Calculated properties

Task: estimate the PBEsol on r2SCAN+rVV10 geometries result for the Ruddlesden-Popper phase Ca<sub>2</sub>HfO<sub>4</sub> (+2% biaxially strained (001) film, orthorhombic Pbca, axes as in the undistorted Ruddlesden-Popper cell, a ≤ b) (remark: this method missed its lab check).
Answer: optical permittivity along a 4.06, optical permittivity along b 4.06 and optical permittivity along c 3.96

Task: estimate the LDA result for NaTaO<sub>3</sub> (perovskite) (orthorhombic Pnma, fully relaxed, pseudocubic setting with a ≤ b ≤ c) (remark: the same calculation in PBEsol on the r2SCAN+rVV10 structure missed its lab check).
Answer: optical permittivity along a 5.32, optical permittivity along b 5.32 and optical permittivity along c 5.31

Q: What does PBEsol on r2SCAN+rVV10 geometries give for the Ruddlesden-Popper phase Sr<sub>5</sub>Ti<sub>4</sub>O<sub>13</sub> ((001) film at -0.5% biaxial strain, space group Ccce, the ideal Ruddlesden-Popper cell's axes a ≤ b) (remark: this method missed its lab check)?
A: The optical permittivity along a is 5.89, the optical permittivity along b is 5.89 and the optical permittivity along c is 5.65.

Q: What does LDA give for a coherent rutile TiO<sub>2</sub>/SiO<sub>2</sub> multilayer with periodic (100) stacking (alternating 3 and 1 cation planes, zero stress, space group P2/m, ideal rutile axes) (remark: the same calculation in PBEsol on the r2SCAN+rVV10 structure missed its lab check)?
A: The optical permittivity along a is 6.13, the optical permittivity along b is 6.17 and the optical permittivity along c is 7.77.

Q: What does PBEsol give for perovskite SrTiO3 with 1 Zr for Ti in 4 formula units ((001) film at +2% biaxial strain, space group P1, pseudocubic axes a ≤ b) (remark: the same calculation in PBEsol on the r2SCAN+rVV10 structure missed its lab check; for one orientation of the dopants)?
A: The optical permittivity along a is 5.33, the optical permittivity along b is 5.32 and the optical permittivity along c is 5.51.

Task: estimate the PBEsol result for the Ruddlesden-Popper phase Ca<sub>4</sub>Sn<sub>3</sub>O<sub>10</sub> (P21/c symmetry, relaxed to zero stress, a ≤ b along the ideal RP parent axes) (remark: the same calculation in PBEsol on the r2SCAN+rVV10 structure missed its lab check; the Ruddlesden-Popper cell can't hold tilts that may lower it).
Answer: optical permittivity along a 4.21, optical permittivity along b 4.21 and optical permittivity along c 4.14

Q: What does PBEsol give for a (100) superlattice of rutile TiO2 and GeO2 (5 and 1 cation planes in turn, stress-free, space group P2/m, the ideal rutile cell's axes) (remark: the same calculation in PBEsol on the r2SCAN+rVV10 structure missed its lab check)?
A: The optical permittivity along a is 6.62, the optical permittivity along b is 6.69 and the optical permittivity along c is 8.19.

Q: What does LDA give for the Ruddlesden-Popper phase Ba<sub>3</sub>Sn<sub>2</sub>O<sub>7</sub> (I4/mmm symmetry, relaxed to zero stress, a ≤ b along the ideal RP parent axes) (remark: the same calculation in PBEsol on the r2SCAN+rVV10 structure missed its lab check)?
A: The optical permittivity along a is 4.48, the optical permittivity along b is 4.48 and the optical permittivity along c is 4.56.

Q: What does LDA give for (La, Li) co-doped SrTiO<sub>3</sub> perovskite (1 La and 1 Li on Sr sites per 8 f.u.) (lowest arrangement found, stress-free, space group Amm2, pseudocubic axes a ≤ b ≤ c) (remark: the same calculation in PBEsol on the r2SCAN+rVV10 structure missed its lab check)?
A: The optical permittivity along a is 6.14, the optical permittivity along b is 6.03 and the optical permittivity along c is 6.03.

Q: What does PBEsol on r2SCAN+rVV10 geometries give for anatase-type TiO<sub>2</sub> containing 1 oxygen vacancy and 1 Ti-site Be for every 8 formula units (stress-free P1 structure, lowest-energy arrangement identified, parent anatase axes, a ≤ b) (remark: this method missed its lab check)?
A: The optical permittivity along a is 5.88, the optical permittivity along b is 5.30 and the optical permittivity along c is 5.47.

Task: estimate the PBEsol on r2SCAN+rVV10 geometries result for a coherent rutile TiO<sub>2</sub>/HfO<sub>2</sub> multilayer with periodic (100) stacking (1 and 1 cation planes in turn, stress-free, space group Cmm2, the ideal rutile cell's axes) (remark: this method missed its lab check).
Answer: optical permittivity along a 5.62, optical permittivity along b 5.62 and optical permittivity along c 5.99

Task: estimate the LDA result for Al/Ta co-substituted rutile TiO<sub>2</sub> (1 Al and 1 Ta per 8 f.u., each replacing one Ti) (most energetically favorable configuration examined, (110) film with -2% biaxial misfit strain, symmetry Cm, ideal rutile parent-cell axes a ≤ b) (remark: the same calculation in PBEsol on the r2SCAN+rVV10 structure missed its lab check; for one orientation of the dopants).
Answer: optical permittivity along a 6.33, optical permittivity along b 6.33 and optical permittivity along c 7.35